| Crystal | Space group | Case | Theory | Electron work function [eV] |
|---|---|---|---|---|
| Ni5Si | P-62m | (10-10) surface, 7.3 Å film | DFT-r2SCAN | 4.56 |
| Pt3Cu2(10-10) slab | P-3m1, no. 164 | 7.0 Å thick | HISS | 5.01 |